Nb2Pt3 (space group I4/mmm) by r2SCAN => bulk modulus K 244 GPa